First-principles data

silicon carbide (P6_3mc, #186), nitrogen on the carbon sublattice at the C core of a basal 90° Shockley partial, 4H polytype, Burgers vector 1/3⟨1-100⟩, line along ⟨11-20⟩, glide plane (0001), core structure: glide set, with the single-period reconstruction, one defect per 12.3 Å of line | r²SCAN | nearest-neighbour distance of N in the bulk, charge state +1 1.91 Å | Löwdin atomic charge on N in the bulk (q = +1) -0.87 e